Simulation summary

According to HSE06+SOC, mobile electrons in Ba2OSe (space group P4/nmm) has a Seebeck coefficient at 600 K and a carrier concentration of 1e+18 cm⁻³ of -496 μV/K, a Seebeck coefficient at 600 K and a carrier concentration of 1e+19 cm⁻³ of -301 μV/K and a Seebeck coefficient at 600 K and a carrier concentration of 1e+20 cm⁻³ of -127 μV/K.
At the r2SCAN+rVV10 level, ZnBeTe2 (space group Cm) (at 300 K) shows a frequency at 50% cumulative lattice thermal conductivity of 39 cm-1 and a frequency at 90% cumulative lattice thermal conductivity of 91 cm-1.
At the r2SCAN+U level, TiTa3O6 (space group R-3) shows a low-frequency dielectric constant of 21.
According to r2SCAN+SOC, stannite copper cadmium tin selenide (space group I-42m) (remark: The undoped crystal's own electrons and holes change the coefficient by 10 μV/K or more up to 10¹⁹ per cm³ at 300 K, up to 10²⁰ at 600 K and up to 10²⁰ at 900 K, and the second set's often at heavier doping and lower temperature too. Those values, of which some even have their sign reversed, hang on the gap, and on giving electrons and holes the same relaxation time. r2SCAN can close a real gap) has an a-axis electrical conductivity per relaxation time σ/τ of the undoped material at 300 K of 0.55 ×10¹⁸ per Ω m s, an a-axis electrical conductivity per relaxation time σ/τ of the undoped material at 600 K of 1.6 ×10¹⁸ per Ω m s, an a-axis electrical conductivity per relaxation time σ/τ of the undoped material at 900 K of 3.1 ×10¹⁸ per Ω m s, a c-axis electrical conductivity per relaxation time σ/τ of the undoped material at 300 K of 0.69 ×10¹⁸ per Ω m s, a c-axis electrical conductivity per relaxation time σ/τ of the undoped material at 600 K of 1.9 ×10¹⁸ per Ω m s and a c-axis electrical conductivity per relaxation time σ/τ of the undoped material at 900 K of 3.6 ×10¹⁸ per Ω m s.
At the r2SCAN+SOC level, mobile electrons in K2P3 (space group Fmmm) (remark: The undoped crystal's own electrons and holes change the coefficient by 10 μV/K or more up to 10¹⁸ per cm³ at 900 K, and the second set's often at heavier doping and lower temperature too. Those values hang on the gap, and on giving electrons and holes the same relaxation time. r2SCAN usually makes a gap too narrow. HSE06 gives these bands a gap of 1.28 eV) shows a Seebeck coefficient at 900 K and a carrier concentration of 1e+18 cm⁻³ of -467 μV/K, a Seebeck coefficient at 900 K and a carrier concentration of 1e+19 cm⁻³ of -462 μV/K, a Seebeck coefficient at 900 K and a carrier concentration of 1e+20 cm⁻³ of -278 μV/K and a Seebeck coefficient at 900 K and a carrier concentration of 1e+21 cm⁻³ of -144 μV/K.
According to r2SCAN+SOC, mobile electrons in alpha-magnesium sulphate has a Seebeck coefficient at 900 K and a carrier concentration of 1e+18 cm⁻³ of -547 μV/K, a Seebeck coefficient at 900 K and a carrier concentration of 1e+19 cm⁻³ of -350 μV/K and a Seebeck coefficient at 900 K and a carrier concentration of 1e+20 cm⁻³ of -166 μV/K.
According to HSE, CsGdMnSe3 (space group Cmcm) has an electronic part of the relative permittivity (εel) of 4.92, an optical refractive index of 2.22, a birefringence of 0.320, a normal-incidence reflectance below the band gap of 0.143 and an optical polarizability of 24.9 Å³ per formula unit.
According to r2SCAN+SOC, mobile electrons in YbZn2As2 (space group P-3m1) (remark: The undoped crystal's own electrons and holes change the coefficient by 10 μV/K or more up to 10²⁰ per cm³ at 300 K, up to 10²¹ at 600 K and up to 10²¹ at 900 K, and the second set's often at heavier doping and lower temperature too. Those values hang on the overlap, and on giving electrons and holes the same relaxation time. r2SCAN can close a real gap. HSE06 gives these bands a gap of 0.55 eV) has a maximum PF/τ at 300 K of 12 ×10¹⁰ W/(m K² s), a maximum PF/τ at 600 K of 42 ×10¹⁰ W/(m K² s) and a maximum PF/τ at 900 K of 77 ×10¹⁰ W/(m K² s).